With r2SCAN+rVV10, we obtain for niobium oxide dichloride (C2, monoclinic) a calculated VBM–CBM gap of 1.10 eV.
With HSEsol, we obtain for Hf3 Ni3 Sb4 (I-43d, cubic) a calculated VBM–CBM gap of 0.78 eV.